Q: What does r²SCAN with HSE06 band edges give for a HfB2 contact to 4H-SiC(000-1) (remark: this method failed its lab check)?
A: The Schottky barrier Φn is 0.24 eV and the Schottky barrier Φp is 2.89 eV.

Task: estimate the r²SCAN with HSE06 band edges result for C49-TiSi2 on CdSe(000-1) (remark: this method failed a lab check: a barrier's change between two contacts on one III–V crystal; this method failed a lab check: a barrier's change between two nitrides or other such compounds on Si or Ge).
Answer: Schottky barrier Φn -0.41 eV and Schottky barrier Φp 1.83 eV

Task: estimate the r²SCAN+rVV10 with HSE06 band edges result for HfSe3(001) grown on NiSi3P4(102).
Answer: valence-band edge of HfSe3 above that of NiSi3P4 -0.34 eV and conduction-band edge of HfSe3 above that of NiSi3P4 -0.43 eV

Task: estimate the r²SCAN+rVV10 result for I4/mcm Ta2Ni(101) on I4/mcm Mo5Si3(100).
Answer: work of interfacial separation 5.08 J/m², closest atomic contact across the interface 2.36 angstrom and Φ(Ta2Ni) − Φ(Mo5Si3) 0.16 eV

Task: estimate the HSE06 + SOC result for the ZnSe1−xTex (x = 0.9375)/HgxMg1−xSe (x = 0.25) heterojunction, coherently strained to (001)-oriented CdSe.
Answer: conduction-band edge of Hg0.25Mg0.75Se above that of ZnSe0.0625Te0.9375 -0.851 eV, valence-band edge of ZnSe0.0625Te0.9375 above that of Hg0.25Mg0.75Se 1.081 eV, calculated band gap Eg of ZnSe0.0625Te0.9375 1.858 eV and calculated band gap Eg of Hg0.25Mg0.75Se 2.088 eV

Task: estimate the r²SCAN+rVV10 with HSE06 band edges result for the monolayer BiOCl/Re(0001) interface (remark: this method failed a lab check: a barrier's change between two contacts, against spectra).
Answer: Schottky barrier Φp 3.834 eV

Q: What does r²SCAN+rVV10 give for the Mo2N(001)–Pd(001) interface?
A: The vertical distance across the interface is 2.10 angstrom.

Q: What does r2SCAN give for TiSi2 on BAs(001)?
A: The interface energy E_int is 1.25 J/m².